DFT results

LDA predicts that an NbOI2-type monolayer of TaOFCl (Cl and F on alternate bridges, with the metals paired across Cl) (relaxed from a polar start) (remark: not checked against measurements; it has no polar well) has a metal-oxygen chain-axis lattice constant of 3.814 angstrom, a lattice vector length along the halogen-bridged axis of 6.154 angstrom, a separation of the two outermost atomic planes of 3.83 angstrom and a dimerization of the metal atoms, long minus short metal–metal separation across the halogen bridges of 0.407 angstrom.